Simulation summary

crystal & system & theory & intrinsic atomic orbital partial charge on zirconium [e] & intrinsic atomic orbital charge on the phthalate ligand [e] & IAO charge per coordinated H2O (avg.) [e] & average net charge per OH⁻ ligand from IAO population analysis [e] & most positive H atomic charge (IAO) [e] \\
\hline
aqueous [Zr(C8H4O4)(OH)2(H2O)3] & capped octahedral, singlet, ligand bound by 2 carboxyl O; ligand, in any protonation state: phthalate & ωB97M-V/SMD//B3LYP-D4 with no outer waters & 1.74 & -1.28 & 0.15 & -0.46 & 0.437 \\